Formula	Symmetry	System	Method	Remark	Result
FeNi7B4	Cmm2	-	DFT-LDA	doubtful: it includes the strain energy of another functional's geometry	heat of formation -0.37 eV atom⁻¹
Ti4S3SeTe4	P3m1	at the lattice parameters of Mo4S3SeTe4	HSE06 hybrid DFT	-	net spin moment 0.23 μB/atom
Ir2FeMo	P4/mmm	+2.4% axial strain in the [001] direction	optB86b-vdW	-	average DOS within approximately ±0.2 eV of the Fermi level 0.755 states/eV per atom; mean Fermi speed 3.997 10⁵ m/s; E(ε) − E(0) 9.669 meV per atom; uniaxial stress σ (positive in tension) 9.486 GPa
Si9C7	P3m1	external pressure of 4 GPa	r2SCAN+rVV10	-	calculated bandgap 0.00 eV
ZrNbSi2Bi2	P4mm	+1.2% axial strain in the [001] direction	mBEEF	-	E(ε) − E(0) 1.099 meV per atom; uniaxial stress σ (positive in tension) 1.620 GPa
VTiCSi	P-3m1	uniaxially strained by -2.4% along [0001], zero transverse strain	DFT (PBEsol)	-	average DOS within approximately ±0.2 eV of the Fermi level 0.414 states/eV per atom; E(ε) − E(0) 7.813 meV per atom; uniaxial stress σ (positive in tension) -9.268 GPa
C20H18	C2	-	HSE06+D3	-	calculated lowest direct bandgap 4.154 eV
BiCdBaF	P4/nmm	at the lattice parameters of BaMgBiF	HSE06 hybrid DFT	-	calculated lowest direct bandgap 0.855 eV